Calculations on PuRhAsH in P4/nmm with r2SCAN yield a states at the Fermi level of 0.53 per eV per atom.

Calculations on Ba₃Pt₄In₇ in C2/m with r2SCAN yield a states at the Fermi level of 0.41 per eV per atom.

Calculations on Fe₂Ni₉Ga in P4/mmm with r2SCAN yield a states at the Fermi level of 0.49 per eV per atom.

Calculations on MnCo₂GaN in P4/mmm with r2SCAN yield a states at the Fermi level of 0.52 per eV per atom.

With r2SCAN, we obtain for Zr3Pt3In2Al in Amm2 a states at the Fermi level of 0.24 per eV per atom.

Calculations on ScNiIr in Imma with r2SCAN yield a states at the Fermi level of 0.88 per eV per atom.

Calculations on NiCuZn₄ in C2/m with r2SCAN yield a states at the Fermi level of 0.27 per eV per atom.

Calculations on Yb2W2C3 in C2/m with r2SCAN yield a states at the Fermi level of 1.03 per eV per atom.

Calculations on KBaBiPoO6 in P21/m with r2SCAN yield a states at the Fermi level of 0.10 per eV per atom.

Calculations on Fe₄CuZn₄ in I4/mmm with r2SCAN yield a states at the Fermi level of 0.43 per eV per atom.

Calculations on WTeSe in C2/m with r²SCAN+rVV10 yield a states at the Fermi level of 0.23 per eV per atom.

Calculations on TiFeSi in Pnma with r2SCAN yield a states at the Fermi level of 0.25 per eV per atom.

Calculations on Ba₂Mg₃GaSn₄ in P4̄m2 with r2SCAN yield a states at the Fermi level of 0.25 per eV per atom.

With r2SCAN, we obtain for LaRuGa₅ in P4/mmm a states at the Fermi level of 0.32 per eV per atom.

Calculations on Fe₂RhO₆ in P4₂/mnm with r²SCAN+U yield a states at the Fermi level of 0.19 per eV per atom.

Calculations on La₂Rh₄GaSn₃ in P4̄m2 with r2SCAN yield a states at the Fermi level of 0.68 per eV per atom.

Calculations on Zr₄AlC₂Bi in P6̄m2 with r2SCAN yield a states at the Fermi level of 0.27 per eV per atom.

With r2SCAN, we obtain for MgIn₄Bi in Cmcm a states at the Fermi level of 0.48 per eV per atom.

With r2SCAN, we obtain for NiZn3 in P63/mmc a states at the Fermi level of 0.37 per eV per atom.

With r2SCAN, we obtain for Zr₄CS₅ in C2/m a states at the Fermi level of 0.34 per eV per atom.

Calculations on Sc₆MnSb₂ in P6̄2m with r2SCAN yield a states at the Fermi level of 0.47 per eV per atom.

Calculations on ordered Hf₀.₅Ti₁.₅Cu in P4mm with r2SCAN yield a states at the Fermi level of 0.47 per eV per atom.

With r2SCAN, we obtain for CaPd4ZnSn2 in R-3m a states at the Fermi level of 0.37 per eV per atom.

With r2SCAN, we obtain for V2Au3Sb4 in P63/mmc a states at the Fermi level of 0.38 per eV per atom.